First-principles data

## decomposition of surface-bound HCOOH to surface-bound COOH and H on Mo(110) with 6.2 coadsorbed O atoms per nm², 1.12 nm² cell
RPBE//rev-vdW-DF2 results
remark: the barrier may be too high, as the path starts above the reactants' lowest state; the layer rearranges into a higher form than its reference, and a lower one may exist
reverse E_a relative to isolated adsorbed products: 0.86 eV
ΔΔE_TS (covered − clean, each vs. gas phase): 0.55 eV

## bare (0001) face of ruthenium, reaction Ti(NMe2)4 → C8H23N4Ti* + H* (by C-H scission; Ti(NMe2)4 = tetrakis(dimethylamido)titanium), 1.01 nm² cell, gas at 10 Pa
transition-state theory on r2SCAN+rVV10 results
remark: this method missed its lab check on sticking probabilities; crowded by its periodic images
log10 of the site-normalised net rate (s⁻¹) at 150 °C, parallel reactions not considered: 4.2
log10 of the site-normalised net rate (s⁻¹) at 250 °C, parallel reactions not considered: 4.2
log10 of the site-normalised net rate (s⁻¹) at 350 °C, parallel reactions not considered: 4.1
log10 of the site-normalised net rate (s⁻¹) at 450 °C, parallel reactions not considered: 4.1

## amorphous-phase InGaZnO4, O atom (bonded to 2 In, 1 Ga and 1 Zn; 2.61 Å from the defect) at an O vacancy holding two H (charge 0; as two H on metals; the missing O was bonded to 3 In and 1 Zn; nearest metals Zn at 1.9 Å, In at 2.2 Å, In at 2.2 Å, In at 2.3 Å and Zn at 3.0 Å)
r2SCAN meta-GGA results
remark: not checked against measurements; a learned potential made the glass; with the core hole its sign may differ
initial-state O 1s core-level shift (CLS) from the mean O binding energy in the defect-free film: 0.08 eV
O 1s BE shift (initial state only, same atom, defective minus pristine): 0.01 eV

## 4H-SiC (P63mc) with a substitutional N concentration of 3.0×10²¹/cm³ (6.25% of C lattice sites), periodic array of neutral dopants, site beside 4 Si (quasi-cubic), at the undoped r2SCAN lattice, site symmetry 3m, no spin-orbit coupling
HSE06 on r2SCAN geometries results
remark: not checked against measurements; another form is close in energy, and other methods may prefer it
height of the Fermi level above the conduction band bottom for rigid-band doping of the pure crystal to the same free-electron density: 0.547 eV
g(E_F) of the undoped host in the rigid-band model at equal electron concentration: 1.1e+22 per eV per cm³

## gaseous SiI3OC(CH3)(CHC(CH3)(O)), 10 Pa in 100 Pa of N2
unimolecular rate theory on PBE0-D3(BJ) results
remark: the same calculation in ωB97M-V missed its lab check on main-group rates; faster routes may be missing
log k upper limit (base 10, k in s⁻¹) for total one-step unimolecular decomposition at 100 °C: -2.7
log k upper limit (base 10, k in s⁻¹) for total one-step unimolecular decomposition at 200 °C: 1.4
log k upper limit (base 10, k in s⁻¹) for total one-step unimolecular decomposition at 300 °C: 4.0
log k upper limit (base 10, k in s⁻¹) for total one-step unimolecular decomposition at 400 °C: 5.7
temperature at which the upper bound on the total single-step unimolecular decomposition rate constant reaches 0.01 s⁻¹: 115 °C

## cubic HfMo2 (space group Fd-3m), r2SCAN structure
DFT (PBEsol) results
ρ₀λ product (constant mean free path approximation): 11.8 ×10⁻¹⁶ Ω m²

## an isolated pair of neutral N and Ge atoms, lowest electronic state found, classical scattering by the repulsive part of the potential, by centre-of-mass energy
scalar-relativistic ωB97M-V results
remark: not checked against measurements
σ_m at 100 eV: 2.31 Å²
σ_m at 300 eV: 1.29 Å²
σ_m at 1000 eV: 0.608 Å²
σ_m at 3000 eV: 0.267 Å²

## clean TiN(100), tricarbonyl(trimethylenemethane)ruthenium adsorbed on a full inhibitor layer of benzenethiol (bound by PhSH → C6H5S* + ½ H2; 2.8 per nm²), less one molecule per cell,, 1.78 nm² cell
rev-vdW-DF2//r2SCAN+rVV10 results
remark: not checked against measurements; its electronic state is in doubt
molecular adsorption energy (negative if bound): -0.87 eV

## bare Si(100), with buckled dimers (p(2×2)), band of the symmetric Si-C stretch of CH3 bonded to Si (one mode per cell) at the reacting site after the step SiMe3Cl → SiMe3* + Cl*, 1.2 nm² cell
r2SCAN+rVV10 results
remark: the product may have lower forms
harmonic vibrational wavenumber ν̃: 620 cm⁻¹
harmonic frequency with H replaced by D: 555 cm⁻¹

## alpha-quartz SiO2 (space group P3221), Al substitutional on Si next to a F substitutional on O (AlSi–FO), charge +1, spin 1/2, about C1 symmetry, nucleus: O with 1 Si at 1.63 Å and 1 Al at 1.70 Å, 2.62 Å from the atom with the most spin
DD-PBE0 on HSE06 geometries results
remark: HSE06, which gave the structure, may spread the hole too far
isotropic hyperfine parameter a for ¹⁷O: -26.5 MHz
uniaxial hyperfine constant b of the oxygen-17 nucleus (A∥ = a + 2b): -50.0 MHz
C_Q(¹⁷O): 5.88 MHz
Voronoi spin population of the atom: 0.296 electrons

## the gas-phase dissociative electron attachment e⁻ + BMe2(NSi2H6) → BMe(NSi2H6)⁻ (rearranged) + CH3
CCSD(T)//ωB97X-D3(BJ) results
remark: not checked against measurements
0 K thermochemical threshold energy: 2.19 eV

## reaction Al(CH3)(Cp)* → Al(Cp)* + CH3* on Al/Sc-terminated Al3Sc(111)
optB88-vdW//rev-vdW-DF2 results
remark: the same calculation in rev-vdW-DF2 missed its lab check
forward activation barrier from the adsorbed reactant: 0.73 eV

## gas-phase formation of MoO2(SiH3)Br and HBr from MoO2Br2 and SiH4 by silylation
ωB97X-D3(BJ) results
remark: a species has a lower, rearranged form
Mo–Si internuclear separation for the new bond in the first-listed product: 2.55 Å
Mayer's bond order for the new molybdenum-silicon bond in the first-listed product: 0.94
partial atomic charge (Hirshfeld) on Mo in product 1: 0.75 e

## m-ZrO2 (-111) slab in vacuum (P21/c, 5 cation layers), with 6 H2O taken up on each face per 44 Å² cell
r2SCAN+rVV10 results
remark: not checked against measurements
mean metal–ligand bond length of surface OH species attached to 2 metal centres: 2.23 Å
average q_Bader of surface OH bound to 2 cations: -0.70 e
mean q_Bader of H2O at the surface (cation coordination number 0): -0.01 e
average bond length of surface H2O bonded to 1 metal atom: 2.31 Å
mean net Bader charge of H2O attached to 1 cation at the surface: 0.00 e

## B20 PdAl
LAK results
remark: not checked against measurements
ballistic-limit conductance per cross-sectional area, current crossing the (001) plane: 0.417 ×10¹⁵ S/m²
ballistic-limit conductance per cross-sectional area, current crossing the (110) plane: 0.405 ×10¹⁵ S/m²
ballistic-limit conductance per cross-sectional area, current crossing the (111) plane: 0.420 ×10¹⁵ S/m²
orientation-averaged ballistic conductance per unit area: 0.415 ×10¹⁵ S/m²

## initially adsorbate-free anatase TiO2(101) with 0.9 × 10¹⁴ O atoms/cm² replaced, 2 F for each O, reaction O(surface) + F2(g) → 2 F(surface) + 1/2 O2(g), 1.16 nm² cell
RPBE//r2SCAN+rVV10 results
remark: not checked against measurements
cumulative average reaction energy up to this coverage, starting from zero: -4.07 eV

## Rh_6/β-Si3N4(10-10), NH2 density 4.5 nm⁻², NH density 4.5 nm⁻², lowest form found, unreacted with the surface
HSE06+D3(BJ)//r2SCAN+rVV10 results
remark: the same calculation in r2SCAN+rVV10 missed its lab check; an atom lies within the surface
island binding energy per atom with respect to well-separated adatoms (> 0 if bound): 1.13 eV
per-atom atomisation energy of the adsorbed cluster into gas-phase atoms, leaving the clean slab: 3.05 eV
E_4 + E_2 − E_N (adsorbed clusters, N the total number of atoms): 2.78 eV

## Si28B6P4O75 glass (a borophosphosilicate with Si, B and P in the atomic proportions 14:3:2), reaction Si-O + H2O → Si-OH + H-O of one molecule with one Si-O bond, at one 1.62 Å bond picked as typical, with the attacked Si bonded to 4 O, and the leaving O to 2 Si at an angle of 143° to the bond
rev-vdW-DF2 on r2SCAN+rVV10 geometries results
remark: the same calculation in r2SCAN+rVV10 missed its lab check on reaction energies; the glass is a bond-switching model
net reaction energy E_rxn (reference: molecule in vacuum and empty glass matrix, negative values favorable): 0.23 eV

## free pair of neutral scandium and barium atoms, lowest electronic state found, relative to the separate atoms
scalar-relativistic LDA results
remark: not checked against measurements
interatomic potential energy U(r) at r = 0.6 Å: 1057.8 eV
interatomic potential energy U(r) at r = 0.7 Å: 626.6 eV
interatomic potential energy U(r) at r = 0.8 Å: 398.0 eV
interatomic potential energy U(r) at r = 0.9 Å: 264.7 eV
interatomic potential energy U(r) at r = 1 Å: 177.7 eV
interatomic potential energy U(r) at r = 1.1 Å: 117.9 eV

## a Si vacancy near the interface of SiO2 on 4H-SiC(11-20), 3.8 Å into the 4H-SiC from interface 2, at a site bonded to 4 C
HSE06 hybrid DFT results
remark: one site in one model; this method missed its lab check
C-13 Fermi-contact coupling constant of the atom with the highest spin density, charge state -1: 46.9 MHz

## the gas-phase reaction Ir(acac)(cod) → Ir(acac) + cod, acac: acetylacetonate, cod: 1,5-cyclooctadiene
a collision-limit estimate on ωB97M(2)//PBE0-D3(BJ) with Lindemann falloff results
remark: not checked against measurements
log10 of the upper limit to the rate constant in s⁻¹ at 300 °C in 100 Pa of N2: -26.0

## polar orthorhombic (Pca21) HfO2 with Mg on 3.12% of the cation sites and compensating vacancies on 1.56% of the O sites, (111) film at -3% biaxial strain, one quasi-random Hf31MgO63 cell, lowest unconstrained path found for polarization reversal in 32 formula units
r2SCAN+rVV10 results
saddle-point volume per cation site: 32.07 Å³
calculated band gap E_g (at the transition state): 4.26 eV

## 4H-SiC, carbon–silicon divacancy (VC–VSi), 4H polytype, charge -3, spin 1/2, on the hexagonal site of C and the quasi-cubic site of Si, about Cs symmetry, nucleus: Si with 4 C at 1.87 to 1.90 Å, 6.2 Å from the atom with the most spin, mean of 2 alike
DD-PBE0 on HSE06 geometries results
Voronoi spin population of the atom: 0.011 electrons

## free pair of neutral nitrogen and lutetium atoms, lowest electronic state found, relative to the separate atoms
scalar-relativistic r2SCAN results
remark: not checked against measurements
interatomic potential energy U(r) at r = 0.2 Å: 7934.9 eV
interatomic potential energy U(r) at r = 0.25 Å: 4820.5 eV
interatomic potential energy U(r) at r = 0.3 Å: 3132.0 eV
interatomic potential energy U(r) at r = 0.35 Å: 2103.9 eV
interatomic potential energy U(r) at r = 0.4 Å: 1447.4 eV
interatomic potential energy U(r) at r = 0.45 Å: 1022.3 eV

## IrF adsorbed on Ir(111) precovered with 3.9 CO per nm², 1.03 nm² cell
r2SCAN+rVV10//rev-vdW-DF2 results
remark: the same calculation in rev-vdW-DF2 missed its lab check on clean surfaces
formation energy, ΔE_form, using solid Ir, HF gas and H2 gas as references: 1.04 eV
ΔΔE_ads vs. clean surface (positive = weaker binding): 0.39 eV

## orthorhombic Nb2B3 (space group Cmcm), averaged over orientations, single crystal with fully diffuse surfaces
PBEsol + a Boltzmann size-effect model results
remark: not checked against measurements; its bulk resistivity comes from a calculation that missed its lab check
ρ_film (5 nm, 295 K): 21.9 μΩ·cm
ρ_film (10 nm, 295 K): 16.7 μΩ·cm
ρ_film (20 nm, 295 K): 13.8 μΩ·cm
ρ_film (50 nm, 295 K): 12.1 μΩ·cm

## 3R-MoS2, Fe substitutional on Mo (FeMo), in the growth that favours it most, with chemical potentials relative to the elements of -0.44 eV for Fe and -1.71 eV for Mo
r2SCAN+rVV10 with HSE06 band edges results
remark: the defect may not keep this charge in a larger cell; not checked against measurements
formation energy E_f of the defect with charge +2 for a Fermi level at the top of the valence band: 2.35 eV

## dissociative electron ionisation of an isolated AsH molecule (products: As, H⁺, 2 e⁻)
B2GP-PLYP-D3(BJ)//ωB97X-D3(BJ) results
remark: not checked against measurements
0 K thermochemical threshold energy: 16.26 eV

## beta-Ga2O3 (space group C2/m), P on O's site, in its lowest form at each charge
r2SCAN meta-GGA results
remark: not checked against measurements
minimum eigenvalue of the elastic dipole tensor P(q = -1), electron chemical potential at the VBM (positive for a defect that expands the host): 13.2 eV
intermediate principal value of the force dipole tensor (elastic dipole, positive for dilation of the crystal) in the -1 charge state, E_F at the valence band top: 15.4 eV
maximum eigenvalue of the elastic dipole tensor P_ij for q = -1 and E_F = E_VBM (positive = expansive): 26.1 eV

## bixbyite In2O3, N substitutional on O next to an In vacancy defect (NO–VIn), charge +2, C1 symmetry, local vibrational mode: the 3rd highest of 3 found about its light atoms
r2SCAN meta-GGA results
remark: the defect has a further local mode, which wasn't calculated
fraction of the mode's kinetic energy on one O atom 1.27 Å from the defect N atom: 0.41
fraction of the mode's kinetic energy on one O atom 1.25 Å from the defect N atom: 0.41
proportion of the vibrational mode's kinetic energy localised on the nitrogen of the defect: 0.18

## antiparallel bilayer of InSe in AbbA CbbC stacking, sites lettered from the bottom, anions in capitals
rev-vdW-DF2 results
remark: not checked against measurements
interlayer shear frequency ω_S in the rigid-layer model: 14.5 cm⁻¹
out-of-plane rigid-layer mode frequency: 22.3 cm⁻¹

## rutile SnO2 (space group P42/mnm), Ag on Sn's site, in its lowest form at each charge
r2SCAN meta-GGA results
remark: the supercell may bias an open shell's anisotropy; not checked against measurements
gradient of formation energy against tensile biaxial strain, (001) plane, charge -1, p-type limit (E_F at VBM): -56 meV/%
rate of change of formation energy with axial tensile strain, stress applied along [100] only, charge -1, electron chemical potential at the valence band maximum: -11 meV/%